Computed values

Q: What does HSE06 give for cesium monouranate (I4/mmm, tetragonal)?
A: The calculated bandgap energy is 3.8 eV.